Simulation summary

* ordered Mg₀.₅Hg₀.₅O (P3m1): HSE06 hybrid DFT calculated band gap 0.96 eV
* MoSTe (P3̄m1), (0001)-plane biaxial strain: -1.5%: HSE06 hybrid DFT calculated band gap 0.39 eV